With HSE06@PBE, we obtain for Mg3ZnS2Se2 (space group I4/mmm) a computed minimum direct band gap of 2.025 eV.
With PBE, we obtain for CuZn5O6 (space group Cm) a net magnetization of 0.08 Bohr magnetons per atom.
Calculations on AuTl3 (space group Pm-3n) with PET-OMat-S (machine-learned potential) yield a heat of formation of 0.05 eV/atom.
With HSE06@PBE, we obtain for YGaO3 (space group P6_3/mmc) (at 3 GPa) a computed band gap of 4.44 eV.
Calculations on B3InN2As2 (space group P3m1) with PET-OMAD-S (machine-learned potential) yield a heat of formation of 0.11 eV/atom.
With SevenNet-0 (machine-learned potential), we obtain for Ba4MgCdSn2 (space group R-3m) a C44 of 6.10 GPa.
With vdW-DF2, we obtain for YGaN2 (space group P3m1) an electron effective mass of 0.10 m_0.
With PBE, we obtain for Ir a density of states N(E) averaged over approximately E_F ± 0.2 eV of 0.949 states/eV per atom and a ⟨v_F⟩ of 7.653 10⁵ m/s.
With PBE0@PBE, we obtain for InGaAlP3 (space group Cm) (-1.6% biaxial strain in the (100) plane) a computed band gap of 2.59 eV.
With PBEsol, we obtain for HfZrNb2O8 (space group Pmm2) a V/N of 10.4 Å³/atom.
With PBEsol, we obtain for AgScSe2 (space group I4_1/amd) a computed band gap of 0.20 eV.
With PW91, we obtain for Na2Sr2CS (space group P-6) (remark: doubtful: it includes the strain energy of another functional's geometry) a heat of formation of -0.27 eV/atom.